Computed values

amorphous InGaZnO4 quenched at 270 K/ps, In atom (bonded to 6 O; 3.49 Å from the defect) at an O vacancy holding one H (charge +1; as H on metal; the missing O was bonded to 2 In and 1 Ga; nearest metals Ga at 1.9 Å, In at 2.1 Å, In at 2.5 Å, Ga at 3.5 Å and In at 3.5 Å) by r²SCAN (remark: such values missed their lab check, which had only other elements; a learned potential made the glass) → C_Q (e²qQ/h) of ¹¹⁵In -211 MHz, EFG asymmetry parameter η 0.62
amorphous In-Ga-Zn oxide (In:Ga:Zn = 2:1:1), In atom (neighbours O at 2.06, 2.11, 2.12 and 2.24 Å; H at 1.81 Å; nearest metal Ga at 3.04 Å; 1.81 Å from the defect) at an O vacancy holding two H (charge +2; as one H on metal and a hydroxyl; the missing O was bonded to 3 In; nearest metals In at 1.9 Å, In at 2.1 Å, In at 2.3 Å, In at 3.1 Å and Ga at 3.3 Å) by r²SCAN (remark: such values missed their lab check, which had only other elements; a learned potential made the glass) → C_Q (e²qQ/h) of ¹¹⁵In 366 MHz, EFG asymmetry parameter η 0.45
amorphous multicomponent oxide with In, Ga and Zn cations in a mole ratio of 2:2:1, In atom (with a share of the trapped electrons; neighbours O at 2.15, 2.18, 2.27, 2.31 and 2.39 Å; nearest metal In at 2.83 Å; 2.74 Å from the defect) at interstitial H (charge -1; as a hydroxyl; nearest metals Ga at 2.4 Å, In at 2.6 Å, In at 2.7 Å, In at 3.2 Å and In at 3.2 Å) by r²SCAN (remark: such values missed their lab check, which had only other elements; a learned potential made the glass; metals trap two of the electrons, and in HSE06 such forms are almost never as stable as charge +1; includes a lasting rearrangement of the glass) → C_Q (e²qQ/h) of ¹¹⁵In -261 MHz, EFG asymmetry parameter η 0.29
amorphous multicomponent oxide with In, Ga and Zn cations in a mole ratio of 5:1:3, In atom (neighbours O at 2.09, 2.10, 2.13 and 2.25 Å; H at 1.87 Å; nearest metal Ga at 2.99 Å; 1.87 Å from the defect) at an O vacancy holding two H (charge +2; as one H on metal and a hydroxyl; the missing O was bonded to 3 In and 1 Zn; nearest metals In at 2.1 Å, In at 2.1 Å, In at 2.6 Å, Zn at 2.7 Å and In at 3.6 Å) by r²SCAN (remark: such values missed their lab check, which had only other elements; a learned potential made the glass; includes a lasting rearrangement of the glass) → C_Q (e²qQ/h) of ¹¹⁵In -162 MHz, EFG asymmetry parameter η 0.52
amorphous In-Zn oxide (In:Zn = 1:2), In atom (bonded to 6 O; 2.98 Å from the defect) at interstitial H (charge -1; as a hydroxyl; nearest metals In at 2.6 Å, Zn at 2.7 Å, In at 2.8 Å, Zn at 2.8 Å and Zn at 2.9 Å) by HSE06 on r2SCAN geometries (remark: such values missed their lab check, which had only other elements; a learned potential made the glass; metals trap two of the electrons, and in HSE06 such forms are almost never as stable as charge +1; includes a lasting rearrangement of the glass) → C_Q (e²qQ/h) of ¹¹⁵In -293 MHz
amorphous In-Ga-Zn oxide (In:Ga:Zn = 1:3:2), In atom (bonded to 5 O at 2.05 to 2.18 Å), defect-free, quenched sample 2 by LAK on r2SCAN geometries (remark: such values missed their lab check, which had only other elements; a learned potential made the glass) → C_Q (e²qQ/h) of ¹¹⁵In 178 MHz
amorphous In-Ga-Zn oxide (In:Ga:Zn = 1:4:1), In atom (bonded to 6 O; 3.98 Å from the defect) at an O vacancy (charge 0; the missing O was bonded to 1 In and 2 Ga; nearest metals Ga at 1.3 Å, Ga at 1.6 Å, In at 2.2 Å, In at 3.4 Å and Ga at 3.4 Å) by HSE06 on r2SCAN geometries (remark: such values missed their lab check, which had only other elements; a learned potential made the glass) → C_Q (e²qQ/h) of ¹¹⁵In -148 MHz
amorphous ternary oxide containing indium and zinc in a mole ratio of 1 to 3, In atom (bonded to 6 O; to 4 O without the defect; 3.99 Å from the defect) at interstitial H (charge -1; as H on metal; nearest metals Zn at 1.7 Å, Zn at 1.7 Å, Zn at 2.6 Å, Zn at 2.6 Å and Zn at 2.7 Å) by HSE06 on r2SCAN geometries (remark: such values missed their lab check, which had only other elements; a learned potential made the glass; usually not the lowest form at this charge; the sign means little, as η is near 1) → C_Q (e²qQ/h) of ¹¹⁵In -194 MHz